First-principles data

crystal	symmetry	case	functional	remark	surface energy [J m⁻²]
ordered Zr0.5Ti0.5O2(001) surface	#13	12.7 Å thick	PBEsol	-	1.10
α-Ga2O3	R-3c	(0001) surface, 6.7 Å film	MACE-MPA-0 (machine-learned potential)	-	0.90
Na2ZnHfO4(010) surface	#12	4.7 Å thick	SevenNet-l3i5 (machine-learned potential)	-	1.49
SrCu2Ge2	I4/mmm	(100) surface, 8.4 Å film	optB88-vdW	doubtful: it includes the strain energy of another functional's geometry	1.06
rutile vanadium dioxide(001) surface	#136	5.6 Å thick	PET-OMat-S (machine-learned potential)	-	1.23
NiBi2	C2/m	(001) surface, 5.5 Å film	LDA	doubtful: it includes the strain energy of another functional's geometry	0.53
B2 iron rhodium(110) surface	#221	8.4 Å thick	r2SCAN	doubtful: it includes the strain energy of another functional's geometry	2.11
PtSnSe	P213	(001) surface, 9.5 Å film	PET-OMat-S (machine-learned potential)	-	0.69
Ru3Ga(100) surface	#139	3.7 Å thick	r2SCAN	-	2.25
InN	F-43m	(110) surface, 5.3 Å film	optB88-vdW	doubtful: it includes the strain energy of another functional's geometry	1.60
ZrNbBSi(11-20) surface	#160	5.1 Å thick	WC	doubtful: it includes the strain energy of another functional's geometry	2.60
ordered Mg0.8Zn0.2S(100) surface	#12	21.2 Å thick	PET-MAD-S 1.6 (machine-learned potential)	-	1.27